DFT results

## spinel CdIn2O4 (Fd-3m), (100) surface
r2SCAN results
E_ads(H₂O) on a metal or metalloid ion: -1.34 eV
E_ads(NH₃) on a metal or metalloid ion: -1.29 eV
cation-site adsorption energy of H₂O relative to that of NH₃: -0.05 eV

## double perovskite WMgSr₂O₆ (I4/m, #87), (110) facet
r2SCAN results
remark: with the H2O split
E_ads(H₂O) on a metal or metalloid ion: -1.79 eV

## Mn3Ga2O8 (C2/m), (001) surface, on: cation
r2SCAN+U results
remark: with the H2O split
E_ads(H₂O) on a metal or metalloid ion: -1.49 eV
cation-site adsorption energy of H₂O relative to that of NH₃: -0.21 eV

## Ni₄SrO₈ (R3̄m, #166), (0001) facet, on: cation
r2SCAN results
remark: with the H2O split
E_ads(H₂O) on a metal or metalloid ion: -2.38 eV
cation-site adsorption energy of CO relative to that of H₂O: 1.99 eV

## hexagonal InFeO₃ (P6₃/mmc, #194), (101̄0) facet
r2SCAN+U results
remark: with the H2O split
E_ads(H₂O) on a metal or metalloid ion: -1.38 eV
cation-site adsorption energy of H₂O relative to that of NH₃: -0.17 eV

## BiErSr₂O₆ (P2₁/c, #14), (001) facet
r2SCAN results
remark: with the H2O split
E_ads(H₂O) on a metal or metalloid ion: -1.98 eV

## monoclinic WNiO₄, (010) facet
r2SCAN results
E_ads(H₂O) on a metal or metalloid ion: -0.98 eV
E_ads(CO) on a metal or metalloid ion: -0.67 eV
cation-site adsorption energy of CO relative to that of H₂O: 0.31 eV

## ScCrO3 (Pnma), (121) surface
r2SCAN results
remark: with the H2O split
E_ads(H₂O) on a metal or metalloid ion: -2.05 eV
cation-site adsorption energy of H₂O relative to that of NH₃: -0.45 eV

## TaLiO₂ (P6₃/mmc, #194), (0001) facet
r2SCAN results
remark: with the H2O split
E_ads(H₂O) on a metal or metalloid ion: -1.02 eV
cation-site adsorption energy of H₂O relative to that of NH₃: -0.41 eV

## ilmenite-type TiZnO₃ (R3̄, #148), (0001) facet
r2SCAN results
E_ads(H₂O) on a metal or metalloid ion: -0.82 eV
E_ads(CO) on a metal or metalloid ion: -0.44 eV
cation-site adsorption energy of CO relative to that of H₂O: 0.39 eV

## TiZr₃Ba₄O₁₂ (I4mm, #107), (100) facet
r2SCAN results
remark: with the H2O split
E_ads(H₂O) on a metal or metalloid ion: -1.49 eV
cation-site adsorption energy of H₂O relative to that of NH₃: -0.45 eV

## ZnCa₅O₆ (C2/m, #12), (131) facet
r2SCAN results
remark: with the H2O split
E_ads(H₂O) on a metal or metalloid ion: -1.36 eV
cation-site adsorption energy of H₂O relative to that of NH₃: -0.79 eV

## VIn₃O₆ (Ia3̄, #206), (111) facet, on: cation
r2SCAN+U results
remark: with the H2O split
E_ads(H₂O) on a metal or metalloid ion: -1.17 eV

## Sc₂Si₂O₇ (P1̄, #2), (001) facet
r2SCAN results
remark: with the H2O split
E_ads(H₂O) on a metal or metalloid ion: -1.18 eV
cation-site adsorption energy of H₂O relative to that of NH₃: 0.05 eV

## LuYO2(O2) (Cm), (010) surface
r2SCAN results
remark: with the H2O split
E_ads(H₂O) on a metal or metalloid ion: -1.93 eV
cation-site adsorption energy of H₂O relative to that of NH₃: -0.61 eV

## BaGeTeO₆ (P6̄c2, #188), (0001) facet
r2SCAN results
E_ads(H₂O) on a metal or metalloid ion: -1.12 eV
E_ads(NH₃) on a metal or metalloid ion: -0.87 eV
cation-site adsorption energy of H₂O relative to that of NH₃: -0.25 eV

## V₃AlO₉ (C2/c, #15), (100) facet, on: cation
r2SCAN+U results
E_ads(H₂O) on a metal or metalloid ion: -1.42 eV
E_ads(NH₃) on a metal or metalloid ion: -1.72 eV
cation-site adsorption energy of H₂O relative to that of NH₃: 0.31 eV

## Ni-diopside (NiCaSi₂O₆), (110) facet
r2SCAN+U results
remark: with the H2O split
E_ads(H₂O) on a metal or metalloid ion: -2.06 eV

## Sr₄LaO₁₀B₃ (Cm, #8), (130) facet
r2SCAN results
remark: with the H2O split
E_ads(H₂O) on a metal or metalloid ion: -1.91 eV
cation-site adsorption energy of H₂O relative to that of NH₃: -0.76 eV

## Mo₄Lu₂O₁₅ (P1̄, #2), (11̄0) facet, on: cation
r2SCAN+U results
E_ads(H₂O) on a metal or metalloid ion: -1.10 eV
E_ads(NH₃) on a metal or metalloid ion: -1.25 eV
cation-site adsorption energy of H₂O relative to that of NH₃: 0.15 eV

## MoMg₃O₆ (R3, #146), (112̄0) facet
r2SCAN+U results
remark: with the H2O split
E_ads(H₂O) on a metal or metalloid ion: -2.39 eV